Simulation summary

compound  symmetry  system  functional  remark  result
clean Si(001)-2×1, with its top layer of P  -  neutral Sn atom on Si's site, 2.36 nm² cell  r2SCAN+rVV10  its k-points omit Γ, so the gap may be too wide  calculated gap of the thin slab with its surface states (with Sn in the fourth atomic layer (between the dimer rows)) 1.18 eV; calculated gap of the thin slab with its surface states (with Sn in the fourth atomic layer (under a dimer row)) 1.20 eV
gas-phase reaction MoCp(allyl)(CO)2 → MoCp(allyl)(CO) + CO  -  -  a collision-limit estimate on ωB97M-V//PBE0-D3(BJ)  not checked against measurements; a ground state's spin is unsure  log10 of an upper bound on the high-pressure rate constant in s⁻¹ at 200 °C -2.1; log10 of an upper bound on the high-pressure rate constant in s⁻¹ at 300 °C 1.5; log10 of an upper bound on the high-pressure rate constant in s⁻¹ at 400 °C 4.0
gas-phase dissociation Mo(NtBu)2(OH)⁺ → Mo(NtBu)2⁺ + OH  -  -  ωB97M-V//ωB97X-D3(BJ)  not checked against measurements  energy of dissociation at 0 K 3.97 eV
bare Pt(111)  -  MoO2Cl2 adsorbed on a full inhibitor layer of aniline (bound by aniline → aniline*; 1.8 per nm²), less one molecule per cell,, 1.67 nm² cell, gas at 10 Pa  transition-state theory on rev-vdW-DF2//r2SCAN+rVV10  not checked against measurements; with estimated vibrations  log10 of the equilibrium site occupancy (fraction of sites) by the intact molecule at 400 °C, neglecting reactions -1.6
gallium arsenide (GaAs)  F-43m, cubic  under uniaxial strain perpendicular to (111), in-plane lattice parameters fixed  DFT (r2SCAN)  past the first instability in r2SCAN  d(Ga–As) of the most stretched bond at tensile strain ε = 15% 2.833 angstrom; d(Ga–As) of the most stretched bond at tensile strain ε = 16.5% 2.893 angstrom; d(Ga–As) of the most stretched bond at tensile strain ε = 18% 2.960 angstrom
gaseous SbH2(NHMe)  -  name: dihydrido(methylamido)antimony  r2SCAN-D4//ωB97X-D3(BJ)  not checked against measurements; the ion is at best metastable  adiabatic electron affinity (AEA) -0.15 eV; negative-ion vertical detachment energy 0.77 eV
transition structure for gas-phase silyl-group transfer between RhCl(PF3)2 and SiH4 to form Rh(SiH3)(PF3)2 and HCl  -  on the singlet potential energy surface  ωB97X-D3(BJ)  -  bond-forming H···Cl distance 1.48 angstrom; MBO(H···Cl) for the bond being formed 0.53
P at the Σ9 (221)[1-10] symmetric tilt grain boundary in fcc Cu  -  substituting for Cu, 2.61 solute atoms per nm²  PBEsol + Landauer transport  the same calculation in r2SCAN missed its lab check on pure metals' clean boundaries; may not be converged  change in specific resistance relative to the clean grain boundary 0.141 fΩ m²; Sharvin-corrected specific resistance 0.387 fΩ m²; ⟨R⟩, average electron reflection probability 30.6 %; area-normalised Landauer conductance, G/A 0.7904 ×10¹⁵ S/m²